Computed values

When Sn substituting for Sb in In4PAsSb2 [P-4m2] (1 in 8) is calculated with MACE-MPA-0 (machine-learned potential), the substitution energy E_sub is 0.4 eV.
We ran HSE06 on a mercury dopant on an aluminum site (HgAl) in trigonal NbWAlC [P-3m1] (1 in 8) and found that its substitution energy E_sub is 1.2 eV.
When a titanium dopant on a scandium site (TiSc) (8-fold site) in rhombohedral Sc4Pt3Ag [R-3m] (1 in 16) is calculated with r²SCAN, the substitution energy E_sub is 0.9 eV.
We ran LDA on Hf substituting for Y in Y6MoO12 [R-3] (1 in 12) (remark: doubtful: it includes the strain energy of another functional's geometry) and found that its substitution energy E_sub is 0.0 eV.
When S substituting for O (next to 2 Si) in K2NiF4-type Ca2SiO4 [I4/mmm] (1 in 20) is calculated with PBEsol, the substitution energy E_sub is 6.2 eV.
When Na substituting for Ca (site 3 of 3) in breyite (CaSiO3) [P-1] (1 in 6) is calculated with PBEsol, the substitution energy E_sub is 5.1 eV.
When a titanium dopant on an aluminum site (TiAl) in hexagonal AlB2 [P6/mmm] (1 in 24) is calculated with r²SCAN (remark: doubtful), the substitution energy E_sub is -2.8 eV.
We ran HSE06 on a cobalt dopant on a platinum site (CoPt) in orthorhombic Mg5Rh2Pt [Pbam] (1 in 4) and found that its substitution energy E_sub is 3.0 eV.